DFT results

Ba2TiNbS6 (space group P-3m1), -2.4% uniaxial strain along [1-100]
functional: DFT-PBE
remark: doubtful
density of electronic states g(E) within roughly 0.2 eV on either side of the Fermi level: 0.110 states/eV per atom

Zn2SSe (space group P3m1), +2% uniaxial strain along [11-20], other dimensions held
functional: SevenNet-0 (machine-learned potential)
E_strain: 2.624 meV/atom
applied uniaxial stress (σ > 0 for tension): 1.892 GPa

Co3Ni2Si10 (space group Immm)
functional: DFT-PBEsol
remark: doubtful: the k-mesh, or the interpolation on it, may be too coarse
density of electronic states g(E) within roughly 0.4 eV on either side of the Fermi level: 0.218 states/eV per atom

GeSi2N4 (space group Pm), shear strain of +4.5% between the [010] and [100] directions
functional: DFT-PBEsol
calculated energy band gap: 3.46 eV

MgB2Si2 (space group Pnnm)
functional: DFT-PBE
density of electronic states g(E) within roughly 0.2 eV on either side of the Fermi level: 0.239 states/eV per atom

Mg2ZnO3 (space group C2/m), -1.5% biaxial strain in the (001) plane
functional: DFT-PBE
a: 12.98 Å
cell length b: 2.985 Å
lattice parameter c: 6.097 Å
density: 4.679 g/cc
avg. NN distance rNN: 2.103 Å
distance from oxygen to the closest atom in its first coordination shell: 2.095 Å

CoGa (space group Pm-3m), fixed CoFe cell
functional: optB86b-vdW
magnetic moment per atom: 0.00 μB/atom

B6N5P (space group R32)
functional: rev-vdW-DF2
formation enthalpy: -0.88 eV/atom

Al4PAs3 (space group Pmm2), +2% biaxial strain in the (001) plane
functional: DFT-PBE
volume per atom: 23.3 Å³/atom

GaAlS3 (space group Cm)
functional: PBE+D3(BJ)
electron effective mass: 0.57 mₑ

MnPb (space group P213)
functional: rev-vdW-DF2
density of electronic states g(E) within roughly 0.2 eV on either side of the Fermi level: 0.958 states/eV per atom
near-EF spin polarization: -47.35 %
largest atomic spin magnetic moment: 3.212 μB

ScGa2AlO6 (space group R-3), R-3 order with 100% unlike pairs
functional: DFT-PBE
electron effective mass: 0.36 mₑ

HfZrGeSnO8 (space group I-4)
functional: RPBE
formation enthalpy: -2.33 eV/atom

SnSc2HfO6 (space group P4/mmm), P = 6 GPa
functional: PET-MAD-S 1.6 (machine-learned potential)
volume per atom: 12.1 Å³/atom

InGa2P2As (space group Imm2), +2.4% uniaxial strain parallel to [100]
functional: MACE-MPA-0 (machine-learned potential)
volume per atom: 23.9 Å³/atom

TaMoO4, freestanding sheet, biaxial in-plane strain ε = +1.5%
functional: LDA+U
density of electronic states g(E) within roughly 0.2 eV on either side of the Fermi level: 0.274 states/eV per atom